Q: What does LDA give for a (112̄0) slab of Sc₃Zr [P6̄m2] (4.9 Å slab)?
A: The E_vac − E_F is 3.2 eV.

Q: What does HISS give for SrHN [I4mm]?
A: The theoretical smallest direct gap is 3.743 eV.

Task: estimate the r²SCAN result for Ag at the Ca position in CaTi₂O₄ [Cmcm] (site fraction 1/6).
Answer: lattice parameter along the a axis 3.056 Å, length of lattice vector b 9.718 Å, length of lattice vector c 10.06 Å, mean dopant–neighbour distance over the 6 closest atoms 2.433 Å and relative change in mean atomic volume -0.058 %

Q: What does GGA-PBEsol give for S substituting for O (next to 1 Ge, 1 Hf and 1 Si) in HfGeSi2O8 [Cmm2] (1 in 16)?
A: The substitution energy is 4.5 eV.

Q: What does WC give for H at the O position (4-fold site) in M-YNbO₄ (site fraction 1/16)?
A: The net spin magnetic moment per cell is 1 μB and the largest atomic spin magnetic moment is 0.515 μB.

Task: estimate the r²SCAN result for BaSr₂LaRuZnO₈ [Amm2].
Answer: hole effective mass m_h* harmonically averaged over directions 3.457 m_e and largest atomic spin magnetic moment 2.005 μB

Task: estimate the vdW-DF3-opt1 result for a (001) slab of Ca₂Pd₂Au₃ [C2/m] (12.8 Å slab).
Answer: E_vac − E_F 4.7 eV

Q: What does GGA-PBEsol give for a (001) slab of Ti₃MoC₃ [Cmcm] (10.7 Å slab)?
A: The E_vac − E_F is 4.2 eV.